* tetragonal Ca<sub>8</sub>BiSb<sub>5</sub> (space group I-4, No. 82), Sn replacing Sb (site 1 of 2), 1 of 10 replaced: PET-OMAD-S (machine-learned potential) ΔE<sub>sub</sub> 1.28 eV